First-principles data

| Formula | Symmetry | Functional | Volume per atom [Å³ per atom] |
|---|---|---|---|
| Cu2SnSTe2 | Imm2 | hybrid DFT (HSE06) | 25.8 |
| CdZnS2 | R3m | DFT (LDA) | 21.4 |